{"compound": "indium gallium oxide (amorphous, 3 In per 1 Ga)", "system": "In atom (bonded to 6 O; 3.96 Å from the defect) at interstitial H (charge -1; as H on metal; nearest metals Ga at 1.7 Å, In at 2.0 Å, Ga at 2.6 Å, In at 3.6 Å and Ga at 3.7 Å)", "method": "r2SCAN", "remark": "not checked against measurements; a learned potential made the glass; usually not the lowest form at this charge; without the cell's charged background, about 0.2 eV higher per unit of positive charge; with the core hole its sign may differ", "initial-state In 1s core-level shift (CLS) from the mean In binding energy in the defect-free film [eV]": -0.41, "initial-state In 1s core-level shift (CLS) from the same atom's binding energy in the pristine structure [eV]": 0.01}
{"compound": "a-InGaZnO (In:Ga:Zn = 3:2:1)", "system": "In atom (bonded to 5 O; 3.64 Å from the defect) at interstitial H (charge -1; as H on metal; nearest metals In at 1.8 Å, Ga at 2.5 Å, Zn at 2.7 Å, In at 3.0 Å and Ga at 3.1 Å)", "method": "r2SCAN", "remark": "not checked against measurements; a learned potential made the glass; usually not the lowest form at this charge; without the cell's charged background, about 0.2 eV higher per unit of positive charge; with the core hole its sign may differ", "initial-state In 1s core-level shift (CLS) from the mean In binding energy in the defect-free film [eV]": 0.40, "initial-state In 1s core-level shift (CLS) from the same atom's binding energy in the pristine structure [eV]": -0.12}